First-principles data

a free-standing (111) film of 5 cation layers cut from polar orthorhombic (Pca21) HfO2, polar axis c, with 1 × (O²⁻ added on the positive face and O²⁻ taken off on the negative face) per 45 Å² cell by r2SCAN+rVV10 (remark: not checked against measurements; includes the effect of the field from its faces' net charge) => surface excess stress per side of the slab, parallel to the 7.11 Å cell axis (negative if compressive) 7.27 N/m, half the slab's total excess 2D stress perpendicular to the 7.11 Å lattice vector (tensile positive) 2.37 N/m, magnitude of the excess shear stress per face along the 7.11 Å cell edge 0.02 N/m